Within r2SCAN, hexagonal intermetallic Zr3Cd (space group P63/mmc, No. 194) is found to have a formation energy per atom of -0.04 eV/atom.

trigonal HfSe2 (hafnium selenide) (space group P-3m1, No. 164) was studied in PBE, where its net spin moment equals 0.00 μ_B/atom.

Within PBE, triclinic Na3BiO3 (sodium bismuth oxide) (space group P-1, No. 2) is found to have a ρ_calc of 4.38 g/cc, a decomposition energy ΔE_d (compound minus competing phases) of 13 meV atom⁻¹ and an energy of cohesion of 3.57 eV/atom.

hexagonal intermetallic MnPtZn (space group P63/mmc, No. 194) was studied in r2SCAN, where its ρ_calc equals 11.83 g/cc, its decomposition energy ΔE_d (compound minus competing phases) equals 51 meV atom⁻¹, its energy of cohesion equals 3.99 eV/atom and its N(E_F) equals 0.42 per eV per atom.

Within r2SCAN, triclinic LiGd2MoO6 (lithium gadolinium molybdenum oxide) (space group P-1, No. 2) is found to have a net spin moment of 0.00 μ_B/atom.

Within r2SCAN+rVV10, monoclinic BBa2SbSe5 (space group P21/m, No. 11) is found to have an atomic volume of 30.3 Å³/atom.

Within r2SCAN+U, Rb3VF5 (space group P63/mcm) is found to have a ρ_calc of 4.16 g/cc and a decomposition energy ΔE_d (compound minus competing phases) of 116 meV atom⁻¹.

In experiments on O14P2Pb3TeZn3 (P321), the band gap is 4.9 eV (trigonal). Within HSE06, kuksite (O14P2Pb3TeZn3) is found to have a calculated VBM–CBM gap of 4.72 eV.

Within r2SCAN, tetragonal Co5Fe4Ge3O16 (space group P-4m2, No. 115) (remark: the magnetic order is undecided) is found to have a maximum local magnetic moment of 3.66 Bohr magnetons, a magnetisation μ_0M of 1.08 T, an absolute DOS spin polarization at E_F of 100 % and an energy of the lowest non-ferromagnetic order relative to the ferromagnetic state of -43 meV per magnetic atom.

Within r2SCAN+rVV10, rhombohedral HgPtF6 (mercury platinum fluoride) (space group R-3, No. 148) is found to have an atomic volume of 13.6 Å³/atom.

Within r2SCAN+U, triclinic Mn2VO5 (manganese vanadium oxide) (space group P-1, No. 2) is found to have a net spin moment of 1.12 μ_B/atom.

tetragonal NiMnWO6 (nickel manganese tungsten oxide) (space group P42nm, No. 102) was studied in r2SCAN+U, where its atomic volume equals 10.2 Å³/atom.

cubic LiNiGe (lithium nickel germanide) (space group F-43m, No. 216) was studied in r2SCAN, where its atomic volume equals 14.2 Å³/atom.

tetragonal CdRb2S10Si4 (space group I-4, No. 82) was studied in r2SCAN+rVV10, where its net spin moment equals 0.00 μ_B/atom.

Within a fit to the RPA's screening (on r2SCAN's bands), tetragonal HgMgS4Si (space group I-4, No. 82) is found to have an inverse range of the dielectric screening of 1.21 Å⁻¹.

Within HSE06, Tl2O2(CO3) (space group Fmm2) is found to have a calculated smallest direct gap of 1.09 eV.

Ra5PdTl2 (space group Fmmm) was studied in r2SCAN, where its net spin moment equals 0.12 μ_B/atom.

Within r2SCAN, tetragonal ClCrSe (space group I41md, No. 109) is found to have a maximum local magnetic moment of 2.96 Bohr magnetons, a magnetisation μ_0M of 0.53 T and an energy of the lowest non-ferromagnetic order relative to the ferromagnetic state of 17 meV per magnetic atom.

tetragonal W4CoSi (tungsten cobalt silicide) (space group I422, No. 97) was studied in r2SCAN, where its atomic volume equals 14.2 Å³/atom.

Within r2SCAN+U+rVV10, monoclinic KCo2O3 (potassium cobalt oxide) (space group Cm, No. 8) is found to have a maximum local magnetic moment of 2.70 Bohr magnetons, a magnetisation μ_0M of 0.00 T and an energy of the lowest non-ferromagnetic order relative to the ferromagnetic state of -125.5 meV per magnetic atom.

Within PBEsol, rhombohedral Mg3Be2Zr2N6 (magnesium beryllium zirconium nitride) (space group R-3m, No. 166) is found to have a net spin moment of 0.00 μ_B/atom.

tetragonal intermetallic MnFeCo2 (space group P4/mmm, No. 123) was studied in r2SCAN, where its ρ_calc equals 8.27 g/cc and its N(E_F) equals 0.32 per eV per atom.

Within r2SCAN+D4, monoclinic Cl4Ge (space group P21/c, No. 14) is found to have a lattice energy (E_latt) of 45.4 kJ mol⁻¹.

CoMnF6 (space group P2/c) (transition: Néel) was studied in r2SCAN+U fit to orders, Monte Carlo, where its T_N from exchange constants fitted to spin-configuration energies equals 233 K.

When FeO (wüstite, Fm-3m) is measured, the formation enthalpy is -272 kJ/mol (298.15 K, actual composition about Fe0.95O). monoclinic FeO (iron oxide) (space group C2/c, No. 15) was studied in B3LYP, where its formation energy per atom equals -1.53 eV/atom.

Within r2SCAN, orthorhombic intermetallic RhZn2 (space group Fddd, No. 70) is found to have a net spin moment of 0.00 μ_B/atom.

Within r2SCAN+D4, NH4PCl4 (space group P21) is found to have a ρ_calc of 1.69 g/cc and a decomposition energy ΔE_d (compound minus competing phases) of 24 meV atom⁻¹.

Hf2SnN4 (space group Fd-3m) was studied in r2SCAN+rVV10, where its calculated VBM–CBM gap equals 0.00 eV.

Within HSE06, monoclinic Ba5MoO12Si2 (space group C2, No. 5) is found to have a calculated VBM–CBM gap of 4.05 eV.

Within HSE06, monoclinic Ba2GeSe4 (space group P21/m, No. 11) is found to have a calculated smallest direct gap of 2.41 eV.

MnAs (space group F-43m) (double counting: fixed, kelvin: 600) was studied in PBEsol+DMFT at 600 K with a fixed double counting, where its DMFT magnetic-ion character of the band-edge states (lesser of the two edge values, 0 if there is no gap or a broad band defines it) equals 0.0 % and its mean long-time local moment on manganese in dynamical mean-field theory equals 3.6 Bohr magnetons.

monoclinic La2MnGaO6 (lanthanum manganese gallium oxide) (space group C2/m, No. 12) (double counting: following, kelvin: 600) was studied in PBEsol+DMFT at 600 K, paramagnetic, where its E_g (DMFT, paramagnetic) equals 1.7 eV, its largest persistent on-site moment along one axis in the paramagnetic DMFT solution equals 3.9 Bohr magnetons and its largest DMFT instantaneous on-site magnetic moment (z component) equals 3.95 Bohr magnetons.